DFT results

B on Ga's site next to O on As's site in zinc-blende GaAs (space group F-43m) (charge 0, spin 1/2, about C3v symmetry, nucleus: As with 4 Ga at 2.45 to 2.46 Å, 5.85 Å from the atom with the most spin, mean of 3 alike) was studied in DD-PBE0 on HSE06 geometries (remark: this charge is never the stable one; the isotropic part lacks core polarization), where its Fermi contact hyperfine constant of ⁷⁵As equals 76.4 MHz and its ⁷⁵As dipolar hyperfine coupling A_dip (A∥ = A_iso + 2A_dip) equals 6.54 MHz.